Calculated properties

Formula & Space group & Theory & Bulk modulus B [GPa] \\
\hline
L12 NiPt3 & Pm-3m & SevenNet-0 (machine-learned potential) & 241 \\
VW3Si8 & P2/m & PET-OMAD-S (machine-learned potential) & 206 \\